Calculated properties

amorphous SiO2 with 4.1 OH per nm², reaction O-H* + Hf(NMe2)4 → O-Hf(NMe2)3* + HNMe2 (Hf(NMe2)4 = tetrakis(dimethylamido)hafnium) at a full inhibitor layer of CF3COOH (bound by CF3COOH + OH* → C2O2F3* + H2O; 3.4 per nm²), less one molecule per cell,, 1.45 nm² cell by r²SCAN+rVV10 (remark: not checked against measurements; one patch of a glass that a learned potential made; the slab has a lower form) -> energy change of reaction from isolated reactants to adsorbed products -1.80 eV, reaction energy to the fully separated products, referenced to the separated reactants -1.29 eV